Calculated properties

La2SbO in P4/nmm / the bands' velocities (r2SCAN, with PBEsol's spin-orbit correction) / r2SCAN plasma frequency: 3.22 eV
ThIr2Ge2 in P4/nmm / r²SCAN / r2SCAN plasma frequency: 3.55 eV / r2SCAN square-wire resistivity ρ (w = 8 nm, T = 300 K): 64.4 uOhm cm / Ziman resistivity ρe-ph at T = 77 K (r²SCAN): 13.60 uOhm cm / Drude momentum relaxation time at room temperature calculated with r²SCAN: 5.6 fs / temperature coefficient of resistivity (TCR) due to electron-phonon scattering at room temperature, calculated with r2SCAN: 0.349 % per K / resistivity anisotropy ρ_max/ρ_min (r2SCAN): 5.02
KAuSn in C2/m / the bands' velocities (r2SCAN, with PBEsol's spin-orbit correction) / r2SCAN plasma frequency: 3.34 eV
Nb2Te2Se in C2/m / r²SCAN / r2SCAN plasma frequency: 1.54 eV / r2SCAN square-wire resistivity ρ (w = 8 nm, T = 300 K): 159.7 uOhm cm / Ziman resistivity ρe-ph at T = 77 K (r²SCAN): 31.22 uOhm cm / Drude momentum relaxation time at room temperature calculated with r²SCAN: 12.2 fs / temperature coefficient of resistivity (TCR) due to electron-phonon scattering at room temperature, calculated with r2SCAN: 0.353 % per K / resistivity anisotropy ρ_max/ρ_min (r2SCAN): 6.05